First-principles data

Task: estimate the PBEsol result for Zr2MoN3 [P-3m1, No. 164] (+1% biaxial strain in the (0001) plane).
Answer: cell parameter a 3.213 Å, cell length c 7.516 Å, theoretical density 7.920 g/cm³, mean NN distance 2.224 Å, shortest bond length from Mo to its first coordination sphere 2.197 Å and distance from Mo to its farthest first-shell neighbor 2.197 Å

Task: estimate the PBE result for zinc-blende ZnS [F-43m, No. 216].
Answer: cell parameter a 5.445 Å, theoretical density 4.009 g/cm³, mean NN distance 2.358 Å, shortest bond length from Zn to its first coordination sphere 2.358 Å and distance from Zn to its farthest first-shell neighbor 2.358 Å
In experiments on it, a = 5.409 Å (sphalerite, 298 K) and the density is 4.079 g/cm³ (cubic, single crystal, 302 K).

Task: estimate the PBE result for Ta6PdNi6Ga16 [Fm-3m, No. 225].
Answer: cell parameter a 11.95 Å

Q: What does PBEsol give for Bi2RuFeO6 [Pmm2, No. 25] (remark: doubtful)?
A: The cell parameter a is 3.780 Å, the lattice parameter b is 7.527 Å, the cell length c is 4.586 Å, the theoretical density is 8.537 g/cm³ and the mean NN distance is 1.987 Å.